* Co4Pd3Pt (space group Cm): BEEF-vdW net magnetic moment μ 1.10 μ_B/atom
* Ag2Cu3In (space group #156): PBEsol a 2.856 Å, lattice constant c 25.81 Å
* YAgSe2 (space group #113): r²SCAN average volume per atom 24.6 Å³ per atom
* LaSc2Al2(100) surface (space group #127), thickness t = 12.8 Å: r²SCAN theoretical band gap Eg 0.00 eV
* InSbS2Se (space group #11), atomically thin sheet, 1L nanosheet: rVV10 electron affinity 4.46 eV
* TlCrOsO6(11-20) surface (space group #149), thickness t = 10.2 Å: r²SCAN ionization energy 6.09 eV
* Sc5Ru4In (space group P4/mmm), (101) surface, 6.3 Å film: r²SCAN (remark: doubtful) average DOS within approximately ±0.2 eV of the Fermi level 0.679 states/eV per atom
* W3Mo3Ni2 (space group #99), neutral missing W atom (next to 4 Mo, 4 Ni and 4 W), supercell size: 32 atoms: PBEsol average DOS within approximately ±0.4 eV of the Fermi level 0.901 states/eV per atom
* Co3Ni4Cu (space group #10), neutral interstitial C, supercell size: 32 atoms: HSEsol average DOS within approximately ±0.4 eV of the Fermi level 0.246 states/eV per atom, spin polarisation in the vicinity of the Fermi level -22.67 %, net spin magnetisation per cell 35.44 Bohr magnetons, largest single-site spin moment (m_max) 2.160 Bohr magnetons
* Gd7RuI12 (space group #148): SevenNet-l3i5+D3(BJ) (machine-learned potential) formation energy -1.52 eV/atom
* CsAgCl2 (space group #129), neutral interstitial Cu, supercell size: 32 atoms: PBEsol (remark: doubtful) net spin magnetisation per cell 0.474 Bohr magnetons, largest single-site spin moment (m_max) 0.023 Bohr magnetons
* MgAg6Bi (space group #187): BEEF-vdW average DOS within approximately ±0.4 eV of the Fermi level 0.318 states/eV per atom
* WAlO4 (space group Cmmm), Si substituting for O (next to 1 Al and 2 W), 25% Si: r²SCAN average DOS within approximately ±0.4 eV of the Fermi level 0.287 states/eV per atom
* TiSn3SSe7 (space group #156), Fe substituting for Ti, 1 in every 4 substituted: BEEF-vdW (remark: doubtful: the moment doesn't fit the electron count, so bands are partly filled on this k-mesh) net spin magnetisation per cell 3.339 Bohr magnetons, largest single-site spin moment (m_max) 2.920 Bohr magnetons
* Al3BNP3(010) surface (space group #8), thickness t = 8.7 Å: vdW-DF3-opt2 (remark: doubtful: it includes the strain energy of another functional's geometry) surface energy 0.71 J m⁻²
* Sc2S3 (space group P-3m1), sheet, 2 layers: rev-vdW-DF2 electron affinity 5.34 eV
* Mg5S3TeSe (space group #44): TASK hole effective mass (harmonic mean over directions) 0.444 mₑ
* RuCo3Si8 (space group #69): r²SCAN a 7.600 Å, unit-cell parameter b 7.634 Å, lattice constant c 10.85 Å
* NbGa5Se9 (space group P1), middle pair: MACE-MPA-0+D3(BJ) (machine-learned potential) pairwise interaction energy ΔE_int (positive = repulsive) 0.470 eV
* Sr2NbO4 (space group I4/mmm), (100) surface, 4.0 Å film: r²SCAN surface energy 0.94 J m⁻²
* SrMg3Hf2Zr2Sb8 (space group C2/m): HSE06 (remark: doubtful: it includes the strain energy of another functional's geometry) formation energy -0.57 eV/atom
* BNbO4(110) surface (space group #216), thickness t = 5.4 Å: vdW-DF2 electron affinity 5.59 eV
* InSnBi (space group P3m1), neutral Sn vacancy, 27-atom cell, from the pure elements: SevenNet-l3i5 (machine-learned potential) energy of formation 0.12 eV
* BaAu2GeSn (space group #129), neutral missing Ge atom, 30-atom cell, chemical potentials of the pure elements: r²SCAN energy of formation 1.22 eV